According to PBEsol, trigonal RaP₂O₆ in #162 (remark: without LO-TO splitting) has a highest Γ-point phonon frequency of 891 cm^-1. At the PET-OMat-S (machine-learned potential) level, tetragonal CrFeIr₂ in #119 (remark: without LO-TO splitting) shows a highest Γ-point phonon frequency of 234 cm^-1.